Simulation summary

- sodium trivanadate in P2_1/m: DFT-HSE06 computed bandgap energy 3.0 eV
- Y2CoVN4 (yttrium cobalt vanadium nitride) in P-1: DFT-r2SCAN computed bandgap energy 0.2 eV